Calculated properties

When the gas-phase reaction Al(Me-amd)(C2H5)2 → Al(C2H5)2 + Me-amd (Me-amd: N,N'-dimethylacetamidinate) is calculated with a collision-limit estimate on CCSD(T)//PBE0-D3(BJ) with Lindemann falloff (remark: not checked against measurements; the program warned about an electronic state), the log10 of the upper limit to the rate constant in s⁻¹ at 300 °C in 100 Pa of N2 is -25.2. We ran a collision-limit estimate on ωB97M-V//PBE0-D3(BJ) with Lindemann falloff on the gas-phase reaction BH2N(C(CH3)(NCH3))(CH3) → BHN(C(CH3)(NCH3))(CH3) + H (remark: not checked against measurements) and found that its log10 of the upper limit to the rate constant in s⁻¹ at 300 °C in 100 Pa of N2 is -15.2. When the gas-phase reaction NbCp(CO)4 → NbCp(CO)3 + CO is calculated with a collision-limit estimate on PBE0-D3(BJ) with Lindemann falloff (remark: not checked against measurements; a ground state's spin is unsure; the products need a change of spin), the log10 of the upper limit to the rate constant in s⁻¹ at 300 °C in 100 Pa of N2 is 0.7. When the gas-phase reaction Pt(CH3)3Cp → Pt(CH3)2Cp + CH3 is calculated with a collision-limit estimate on CCSD(T)//PBE0-D3(BJ) with Lindemann falloff (remark: not checked against measurements), the log10 of the upper limit to the rate constant in s⁻¹ at 300 °C in 100 Pa of N2 is -1.7. We ran a collision-limit estimate on CCSD(T)//PBE0-D3(BJ) with Lindemann falloff on the gas-phase reaction IrO3 → IrO2 + O (remark: not checked against measurements; the program warned about an electronic state) and found that its log10 of the upper limit to the rate constant in s⁻¹ at 300 °C in 100 Pa of N2 is -24.2.